DFT results

r²SCAN + SOC gives AsCdPSn (space group R3m, rhombohedral) (remark: The undoped crystal's own electrons and holes change the coefficient by 10 μV/K or more up to 10²⁰ per cm³ at 300 K, up to 10²⁰ at 600 K and up to 10²⁰ at 900 K, and the second set's often at heavier doping and lower temperature too. Those values, of which some even have their sign reversed, hang on the overlap, and on giving electrons and holes the same relaxation time. r2SCAN can close a real gap. HSE06 gives these bands a gap of 0.05 eV) a undoped conductivity over relaxation time (a, 300 K) of 4.7 ×10¹⁸ per Ω m s, a undoped conductivity over relaxation time (a, 600 K) of 10 ×10¹⁸ per Ω m s, a undoped conductivity over relaxation time (a, 900 K) of 18 ×10¹⁸ per Ω m s, a undoped conductivity over relaxation time (c, 300 K) of 1.5 ×10¹⁸ per Ω m s, a undoped conductivity over relaxation time (c, 600 K) of 2.9 ×10¹⁸ per Ω m s and a undoped conductivity over relaxation time (c, 900 K) of 5.2 ×10¹⁸ per Ω m s.